DFT results

MgMnCr4Se8 (F-43m)
functional: r²SCAN
on-site magnetic moment m_Mn: 4.24 μ_B
on-site magnetic moment m_Cr: 3.00 μ_B

orthorhombic KGdCoO3 (Cmcm)
functional: r2SCAN+U
on-site magnetic moment m_Gd: 6.84 μ_B
on-site magnetic moment m_Co: -2.38 μ_B